Mobile holes (h⁺) in orthorhombic CuLuSrS₃ [Cmcm] was studied in r2SCAN with spin–orbit coupling, where its Seebeck coefficient at 900 K (doping 1e+18 per cm³) equals 724 μV/K, its Seebeck coefficient at 900 K (doping 1e+19 per cm³) equals 526 μV/K, its Seebeck coefficient at 900 K (doping 1e+20 per cm³) equals 332 μV/K and its Seebeck coefficient at 900 K (doping 1e+21 per cm³) equals 153 μV/K.
Electrons in Mg3Ga2Se6 [R3] was studied in r2SCAN with spin–orbit coupling, where its Seebeck coefficient at 900 K (doping 1e+18 per cm³) equals -473 μV/K, its Seebeck coefficient at 900 K (doping 1e+19 per cm³) equals -280 μV/K and its Seebeck coefficient at 900 K (doping 1e+20 per cm³) equals -116 μV/K.
Within HSE06 with spin–orbit coupling, holes in Ba2CaWN4 [Fddd] is found to have a Seebeck coefficient at 900 K (doping 1e+18 per cm³) of 718 μV/K, a Seebeck coefficient at 900 K (doping 1e+19 per cm³) of 519 μV/K, a Seebeck coefficient at 900 K (doping 1e+20 per cm³) of 322 μV/K and a Seebeck coefficient at 900 K (doping 1e+21 per cm³) of 128 μV/K.
Holes in Sr5CaTe6 [C2/m] was studied in HSE06 with spin–orbit coupling, where its Seebeck coefficient at 900 K (doping 1e+18 per cm³) equals 605 μV/K, its Seebeck coefficient at 900 K (doping 1e+19 per cm³) equals 408 μV/K, its Seebeck coefficient at 900 K (doping 1e+20 per cm³) equals 218 μV/K and its Seebeck coefficient at 900 K (doping 1e+21 per cm³) equals 75 μV/K.
Within HSE06 with spin–orbit coupling, electrons in PdSe [P42/m] is found to have a Seebeck coefficient at 900 K (doping 1e+18 per cm³) of -114 μV/K, a Seebeck coefficient at 900 K (doping 1e+19 per cm³) of -145 μV/K and a Seebeck coefficient at 900 K (doping 1e+20 per cm³) of -135 μV/K.
Within r2SCAN with spin–orbit coupling, mobile holes (h⁺) in monoclinic potassium hydroxide [P2₁/c] is found to have a Seebeck coefficient at 900 K (doping 1e+18 per cm³) of 780 μV/K, a Seebeck coefficient at 900 K (doping 1e+19 per cm³) of 582 μV/K, a Seebeck coefficient at 900 K (doping 1e+20 per cm³) of 383 μV/K and a Seebeck coefficient at 900 K (doping 1e+21 per cm³) of 188 μV/K.
Within HSE06 with spin–orbit coupling, electrons in HgCd2S3 [Cmc21] is found to have a Seebeck coefficient at 900 K (doping 1e+18 per cm³) of -395 μV/K, a Seebeck coefficient at 900 K (doping 1e+19 per cm³) of -207 μV/K and a Seebeck coefficient at 900 K (doping 1e+20 per cm³) of -73 μV/K.
Conduction electrons in tetragonal BeZnSe₂ [I-42d] was studied in r2SCAN with spin–orbit coupling, where its Seebeck coefficient at 900 K (doping 1e+18 per cm³) equals -596 μV/K, its Seebeck coefficient at 900 K (doping 1e+19 per cm³) equals -401 μV/K, its Seebeck coefficient at 900 K (doping 1e+20 per cm³) equals -224 μV/K and its Seebeck coefficient at 900 K (doping 1e+21 per cm³) equals -109 μV/K.